| compound | symmetry | system | method | remark | result |
|---|---|---|---|---|---|
| amorphous organosilicate dielectric (SiCOH) averaging 0.33 methyl groups per silicon atom (simulated as Si$_{30}$C$_{10}$O$_{55}$H$_{30}$) | - | reaction Si-O + HF → Si-F + H-O of one molecule with one Si-O bond, attack on Si bonded to 3 O and 1 C, cleaving one 1.64 Å bond to O that bridges 2 Si at 124°, site chosen for low TS energy | r2SCAN on r2SCAN+rVV10 geometries | barely checked against measurements; the glass is a bond-switching model; probably about 0.2 eV too low, to judge by coupled cluster on molecules | ΔE‡ (relative to the separated gas molecule and glass) 0.64 eV; barrier to reaction from the molecule's energetically most favourable state beside the bond 0.95 eV |
| copper | Fm$\bar{3}$m, No. 225 | N at an interstitial site (N$_{i}$), NH$_{3}$ and H$_{2}$ partial pressures of 1 bar each, compound formation neglected | r2SCAN+rVV10 on rescaled r2SCAN geometries | the same calculation in r2SCAN missed its lab check on heats of solution | base-10 logarithm of the solid solubility of nitrogen at 100 °C in atoms per matrix atom -33.5; base-10 logarithm of the solid solubility of nitrogen at 400 °C in atoms per matrix atom -18.0; base-10 logarithm of the solid solubility of nitrogen at 800 °C in atoms per matrix atom -10.6 |
| hydroxylated α-cristobalite SiO$_{2}$(101) with 4.9 single silanols per nm² | - | reaction Hf-O-H* + ZrCl4 → Hf-O-ZrCl3* + HCl (next cycle's ligand exchange; following O-H* + HfCl4 → O-HfCl3* + HCl and then O-HfCl3* + H2O → O-HfCl2(OH)* + HCl and then O-HfCl2(OH)* + H2O → O-HfCl(OH)2* + HCl and then O-HfCl(OH)2* + H2O → O-Hf(OH)3* + HCl; the grafted Hf is bonded to one O and one OH of the surface), slab model with a 1.63 nm² lateral cell | rev-vdW-DF2//r2SCAN+rVV10 | not checked against measurements | E(separated products) − E(separated reactants) -0.38 eV; overall reaction energy at the best site found, separated reactants to separated products -0.55 eV; energy of reaction from isolated reactants to adsorbed products, before any product desorbs -0.60 eV; energy of desorption of the gaseous product 0.21 eV |
| [BF(OH)$_{3}$]⁻ + HF = [BF$_{2}$(OH)$_{2}$]⁻ + H$_{2}$O (aqueous) | - | - | r2SCAN-D4/SMD//B3LYP-D4 with no outer waters | not checked against measurements, and ωB97M-V/SMD's mean absolute error on binding constants is 8.1 log units | log10 equilibrium constant (25 °C) 9.5 |
| decomposition of adsorbed C$_{6}$H$_{6}$ to an adsorbed CCHCHCHCHCH ring and an adsorbed hydrogen atom on Rh(111) | - | - | harmonic transition-state theory on r2SCAN+rVV10//rev-vdW-DF2 | the same calculation in rev-vdW-DF2 missed its lab check on barriers; the slab's lower magnetic state isn't used | log10 of the forward rate constant in s⁻¹ at 200 °C 3.2; log10 of the forward rate constant in s⁻¹ at 300 °C 5.1; log10 of the forward rate constant in s⁻¹ at 400 °C 6.4; lg(k$_{rev}$/s⁻¹) at 300 °C, site-normalised, unit coverages 8.5; log10 of the reactive uptake coefficient per gas-surface collision at T = 300 °C 0.0 |
| H at an interstitial site in amorphous In-Ga-Zn oxide (In:Ga:Zn = 2:1:2 at. ratio) | - | - | DD-PBE0 | a learned potential made the glass; not checked against measurements; only 4 of 28 sites gave a value; in r2SCAN it would probably ionise first at some sites; a larger cell would probably lower r2SCAN's barrier at most sites | site-to-site spread (SD) of the lowest single-jump barrier, metal-site H to OH, q = -1 0.22 eV |
| regular Si-Si bond with added H and OH near the interface of nitrided SiO2 on Si(001) | - | Si side of interface 1, d = 1.2 Å | HISS | one site in one model; a lower structure may be missing; not checked against measurements | binding energy (positive if bound) relative to a free H atom and a free OH radical (charge 0 before and after) 5.95 eV; binding energy (positive if bound) relative to a free H atom and a free OH radical (Fermi level at the VBM of Si) 5.95 eV; binding energy (positive if bound) relative to a free H atom and a free OH radical (Fermi level at mid-gap of Si) 5.95 eV; binding energy (positive if bound) relative to a free H atom and a free OH radical (Fermi level at the CBM of Si) 5.95 eV |
| monoclinic hafnium oxide | - | substitutional B on the Hf site (B$_{Hf}$), charge 0, spin 1/2, about C1 symmetry, nucleus: Hf with 7 O at 2.03 to 2.20 Å, 2.18 Å from the atom with the most spin | HSE06 | the isotropic part lacks core polarization | ¹⁷⁷Hf Fermi contact hyperfine interaction -22.9 MHz; dipolar ¹⁷⁷Hf hyperfine coupling constant T (A∥ = a$_{iso}$ + 2T) -0.75 MHz |
| gas-phase dissociative ionization e⁻ + HfCl2(OMe)2 → HfCl(OMe)2⁺ + Cl + 2 e⁻ | - | - | B2GP-PLYP-D3(BJ)//ωB97X-D3(BJ) | not checked against measurements | 0 K thermochemical threshold energy 11.82 eV |
| amorphous InGaZnO4 of low density (4.75 g/cm³) | - | In atom (with a share of the trapped electrons; neighbours O at 2.08, 2.11, 2.14 and 2.15 Å; nearest metal In at 2.96 Å; 1.88 Å from the defect) at an O vacancy (charge 0; the missing O was bonded to 3 In; nearest metals In at 1.7 Å, In at 1.9 Å, In at 2.0 Å, Zn at 3.1 Å and Zn at 3.4 Å) | LAK on r2SCAN geometries | such values missed their lab check, which had only other elements; a learned potential made the glass | C_Q(¹¹⁵In) 113 MHz; quadrupolar asymmetry parameter η$_{Q}$ 0.67 |
| Si dangling bond with three C neighbors and an added H atom near the 4H-SiC(11$\bar{2}$0)/SiO$_{2}$ interface | - | d = 0.8 Å into 4H-SiC from interface 1 | HSE06 | one site in one model; a lower structure may be missing; this method missed its lab check | binding energy E$_{b}$ referenced to an isolated H atom, positive for a bound state, with the defect charge unchanged at +1 2.23 eV; binding energy E$_{b}$ referenced to an isolated H atom, positive for a bound state, with the defect charge unchanged at 0 3.87 eV; E$_{b}$(H) (free-atom reference, E$_{F}$ = E$_{V}$ of 4H-SiC, positive if bound) 2.29 eV; energy released on binding a free H atom with the Fermi level in the middle of the 4H-SiC band gap 3.86 eV; energy gain on capture of a neutral H atom from vacuum (Fermi level at the 4H-SiC conduction-band minimum, positive if exothermic) 3.55 eV |
| interstitial B at the (211) twin boundary in θ-CuAl2 | - | one solute atom per 0.74 nm² | RPBE | not checked against measurements | lowest segregation energy relative to an interstitial site in bulk CuAl$_{2}$ (negative = favored) -0.53 eV |
| interstitial O in amorphous In-Zn oxide (In:Zn = 2:1) | - | at a site where it rests at charge 0 as a peroxide ion, with O bonded to Zn at 2.03 Å, In at 2.18 Å, Zn at 2.44 Å, and O bonded to Zn at 2.09 Å, In at 2.28 Å, In at 2.56 Å | HSE06 | a learned potential made the glass; not checked against measurements, and a related check on crystals missed; a single hole may be bound too weakly; one site in one model | U_eff -0.87 eV |
| Cl/NiAl(110) with 17.3 Cl atoms nm⁻² adsorbed on the originally clean surface | - | removal of one surface atom as Ni(g), periodic surface cell, 0.92 nm² in area | r2SCAN+rVV10 | not checked against measurements; a rebuilt layer, which a real surface needn't reach; an upper bound; r2SCAN+rVV10's magnetism here may be an artefact | removal energy at the easiest site found, with any ligands taken from the surface 4.94 eV |
| bare a-Al$_{2}$O$_{3}$ | - | full inhibitor layer of (dimethylamino)trimethylsilane (bound by SiMe3(NMe2) → SiC4H12N* + CH3*), 1.11 nm² surface unit cell, packing density 0.9 molecules/nm² | r2SCAN+rVV10 | one more molecule would fit; one patch of a glass that a learned potential made | mean interatomic distance of the Si-O bonds to the surface 1.66 Å; mean interatomic distance of the Si-Al bonds to the surface 2.61 Å; mean interatomic distance of the N-Al bonds to the surface 2.02 Å; mean Bader (QTAIM) charge of a molecule's largest adsorbed fragment 0.87 e; change in surface dipole moment per simulation cell from the uninhibited surface (positive when its positive end faces outward) 1.25 e Å |
| zirconium diarsenide | Pnma, No. 62 | r2SCAN-relaxed structure, b < a < c | HSE06 | - | areal ballistic conductance for transport normal to the (111) plane 0.0944 ×10¹⁵ S/m² |